* CrGaSe3 (Cmc2_1): HSE06 hybrid DFT (remark: doubtful: the run may have ended in a false, metastable or unconverged electronic or spin state) maximum local spin moment 3.165 Bohr magnetons
* MnGe2Cl6 (C2/m): r2SCAN+rVV10 maximum local spin moment 4.509 Bohr magnetons
* RbCrSe2 (R-3m), (11-20) slab, 5.7 Å thin film: DFT (PBEsol) maximum local spin moment 3.022 Bohr magnetons
* PrAsTe (Pnma): r2SCAN meta-GGA maximum local spin moment 1.895 Bohr magnetons